Compound & System & Theory & Remark & Thermodynamic transition level ε(0/-1) relative to the 4H-SiC valence band maximum [eV] & Thermodynamic transition level ε(-1/-2) relative to the 4H-SiC valence band maximum [eV] \\
\hline
C on Si's site near the interface of nitrided SiO2 on the polar faces of 4H-SiC & 0.7 Å into the 4H-SiC from interface 1, the Si face, (0001), of 4H-SiC against nitrided SiO2 & TASK & one site in one model; a metastable level in HSE06; the same calculation in HSE06 missed its lab check & 2.31 & 2.77 \\